Simulation summary

Calculations on the gas-phase ligand exchange Ti(CH3)2Cp2 + SiH3N(CH3)2 → Ti(N(CH3)2)(CH3)Cp2 + SiH3CH3 with ωB97X-D3(BJ) yield a d(Ti-C) for the reacting bond of reactant 1 of 2.14 Å, a Ti–C Mayer bond order in the first reactant (reacting bond) of 1.11, a Hirshfeld charge q_Ti in reactant 1 of 0.34 e, a length of the silicon–nitrogen bond that reacts in the second reactant of 1.72 Å, a Mayer bond order in reactant 2 of the Si–N bond involved in the reaction of 1.11 and a Hirshfeld (stockholder) charge of silicon in the second reactant of 0.34 e.

Calculations on the gas-phase ligand exchange Ti(CH3)2Cp2 + AlCl3 → Ti(CH3)Cp2Cl + Al(CH3)Cl2 with ωB97X-D3(BJ) yield a d(Ti-C) for the reacting bond of reactant 1 of 2.14 Å, a Ti–C Mayer bond order in the first reactant (reacting bond) of 1.11, a Hirshfeld charge q_Ti in reactant 1 of 0.34 e, a length of the aluminum–chlorine bond that reacts in the second reactant of 2.07 Å, a Mayer bond order in reactant 2 of the Al–Cl bond involved in the reaction of 1.27 and a Hirshfeld (stockholder) charge of aluminum in the second reactant of 0.54 e.